First-principles data

Y5Rh2O12 (space group C2/m), at 16 GPa by PBEsol+DMFT -> max. long-lived d moment (PM state) 0.827 Bohr magnetons, maximum instantaneous local moment of a d shell 1.523 Bohr magnetons
orthorhombic Sr₂Ni₃Ag₄ (space group Fmmm) by PBEsol+DMFT -> max. long-lived d moment (PM state) 0.193 Bohr magnetons, maximum instantaneous local moment of a d shell 0.944 Bohr magnetons, quasiparticle mass enhancement 1/Z 1.547
orthorhombic CrSe (space group Cmcm) by PBEsol+DMFT -> max. long-lived d moment (PM state) 4.005 Bohr magnetons, maximum instantaneous local moment of a d shell 4.135 Bohr magnetons
Zr2NbSnS8 (space group P2/m) by PBEsol+DMFT -> max. long-lived d moment (PM state) 0.219 Bohr magnetons, maximum instantaneous local moment of a d shell 1.669 Bohr magnetons, quasiparticle mass enhancement 1/Z 1.101
Cs2MnFeC6N6 (space group Fm-3m) by PBEsol+DMFT -> max. long-lived d moment (PM state) 4.758 Bohr magnetons, maximum instantaneous local moment of a d shell 4.783 Bohr magnetons
antiperovskite Co₄N, (001) plane strained biaxially by +1.5% by PBEsol+DMFT -> max. long-lived d moment (PM state) 1.751 Bohr magnetons, maximum instantaneous local moment of a d shell 1.928 Bohr magnetons
rhombohedral Y₂ScNi₉ (space group R-3m), at a pressure of 3 GPa by PBEsol+DMFT -> max. long-lived d moment (PM state) 0.124 Bohr magnetons, maximum instantaneous local moment of a d shell 1.016 Bohr magnetons, quasiparticle mass enhancement 1/Z 1.522
CrPt2Cd (space group P4/mmm), on the lattice of CrPt2Ag by PBEsol+DMFT -> max. long-lived d moment (PM state) 3.167 Bohr magnetons, maximum instantaneous local moment of a d shell 3.490 Bohr magnetons
tetragonal Rb₂MgMnF₆ (space group P4/mmm), (001) plane strained biaxially by +0.5% by PBEsol+DMFT (remark: not the ground state) -> max. long-lived d moment (PM state) 4.918 Bohr magnetons, maximum instantaneous local moment of a d shell 4.926 Bohr magnetons
tetragonal TiTa₂Mo (space group P4/mmm) by PBEsol+DMFT -> max. long-lived d moment (PM state) 0.237 Bohr magnetons, maximum instantaneous local moment of a d shell 1.700 Bohr magnetons, quasiparticle mass enhancement 1/Z 1.104
cubic NbCoNiAl (space group F-43m), -1.5% biaxial strain parallel to (001), zero out-of-plane strain by PBEsol+DMFT -> max. long-lived d moment (PM state) 0.399 Bohr magnetons, maximum instantaneous local moment of a d shell 1.712 Bohr magnetons, quasiparticle mass enhancement 1/Z 1.481
monoclinic Ca₅CrSe₆ (space group C2/m) by PBEsol+DMFT -> max. long-lived d moment (PM state) 4.044 Bohr magnetons, maximum instantaneous local moment of a d shell 4.113 Bohr magnetons
tetragonal MnAg₃ (space group P4/mmm), +2.4% shear, axes [110] and [001] by PBEsol+DMFT -> max. long-lived d moment (PM state) 3.851 Bohr magnetons, maximum instantaneous local moment of a d shell 3.909 Bohr magnetons
rhombohedral Fe₃MnSi₄ (space group R3) by PBEsol+DMFT -> max. long-lived d moment (PM state) 1.041 Bohr magnetons, maximum instantaneous local moment of a d shell 2.124 Bohr magnetons, quasiparticle mass enhancement 1/Z 1.791
orthorhombic Fe₂Mn (space group Immm) by PBEsol+DMFT (remark: not the ground state) -> max. long-lived d moment (PM state) 0.698 Bohr magnetons, maximum instantaneous local moment of a d shell 2.181 Bohr magnetons, quasiparticle mass enhancement 1/Z 1.971
tetragonal NbCo₄Al₃ (space group P4/mmm) by PBEsol+DMFT -> max. long-lived d moment (PM state) 0.136 Bohr magnetons, maximum instantaneous local moment of a d shell 1.727 Bohr magnetons, quasiparticle mass enhancement 1/Z 1.342